When tetragonal ordered K0.5Cs0.5MgAs (P4mm) is calculated with rMGGAC, the electron effective mass m* is 0.25 m_0.
We ran r²SCAN on monoclinic ordered CdSe0.25Te0.75 (Pm) (-0.5% biaxial strain in the (001) plane) and found that its cell volume per atom is 33.4 Å³/atom.
When cubic Hf1 Ir1 Li1 Pb1 (F-43m) is calculated with PET-OMat-S (machine-learned potential), the vL (polycrystal) is 3.893 km s⁻¹, the polycrystalline transverse sound velocity is 2.049 km s⁻¹ and the ΘD (elastic) is 262.4 K.
We ran GGA-PBEsol on rhombohedral F6 Ge1 Sr1 (R-3m) and found that its elastic stiffness coefficient c13 is 38.24 GPa, its elastic stiffness coefficient c33 is 145.7 GPa, its elastic stiffness coefficient c44 is 26.49 GPa, its Voigt-Reuss-Hill Poisson ratio ν_VRH is 0.342, its vL (polycrystal) is 4.514 km s⁻¹ and its polycrystalline transverse sound velocity is 2.211 km s⁻¹.
When monoclinic Ca4 S6 Sc1 Y1 (C2/m) is calculated with GGA-PBEsol, the density of states N(E) averaged over approximately EF ± 0.4 eV is 0.316 states/eV per atom, the GH is 50.60 GPa, the Young's modulus (Voigt–Reuss–Hill average) is 123.8 GPa, the Voigt-Reuss-Hill Poisson ratio ν_VRH is 0.223, the vL (polycrystal) is 6.614 km s⁻¹ and the polycrystalline transverse sound velocity is 3.950 km s⁻¹.
We ran HSE on ZrAuZn4 (P6/mmm) (remark: without LO-TO splitting) and found that its highest-frequency Γ mode without LO–TO splitting is 216 cm⁻¹.
When trigonal Br1 La1 Pt1 (P-3m1) is calculated with r²SCAN+D3(BJ), the max. Γ phonon freq. (computed cell) is 178.7 cm⁻¹.
When BaMgF4 (Cmc21) is calculated with vdW-DF3-opt2 (remark: doubtful: it includes the strain energy of another functional's geometry), the ΔEf is -3.86 eV per atom.
We ran MACE-MPA-0 (machine-learned potential) on Rh3Pd2PtO6 (C2/m) and found that its ΔEf is -0.61 eV per atom.
We ran PBEsol+D4 on tetragonal H4 K1 Mg1 Rb1 (I4mm) and found that its bulk modulus B is 23 GPa.
When monoclinic ordered Sr2SnTe0.5Se2.5 (C2/m) is calculated with GGA-PBEsol, the harmonic average of the effective mass of holes over crystal directions is 0.385 m_0.
We ran MS1 on orthorhombic Nb2 Ti1 (Cmmm) and found that its computed band gap Eg is 0.00 eV.